Task: estimate the vdW-DF3-opt1 result for TiW2Nb3C3 (titanium tungsten niobium carbide) in R3, No. 146.
Answer: density of states within about 0.2 eV of the Fermi level 0.430 states/eV per atom

Task: estimate the HSE06 result for TaRuC (tantalum ruthenium carbide) in P-62m, No. 189.
Answer: theoretical band gap 0.00 eV